First-principles data

formula; space group; theory; formation energy [eV per atom]
Mn₄FeCo₂; I4/mmm; DFT (r2SCAN); -0.14
NbCo₂Rh₅; P4/mmm; DFT (r2SCAN); -0.24